DFT results

At the r²SCAN level, MgMoNi$_{2}$C [P4/mmm, tetragonal] (remark: without LO-TO splitting) shows a highest optical phonon frequency at Γ of 554 cm^-1.
At the r²SCAN level, Cs$_{3}$TlF$_{4}$ [R3m, rhombohedral] (remark: without LO-TO splitting) shows a highest optical phonon frequency at Γ of 215 cm^-1.
At the r²SCAN level, Y$_{2}$SnS$_{4}$ [C2/m, monoclinic] (remark: without LO-TO splitting) shows a highest optical phonon frequency at Γ of 293 cm^-1.
According to GGA-PBEsol, LiCuGa$_{2}$Se$_{2}$S$_{2}$ [C2, monoclinic] (under biaxial strain of -2.4% in the (010) plane) (remark: without LO-TO splitting) has a highest optical phonon frequency at Γ of 437 cm^-1.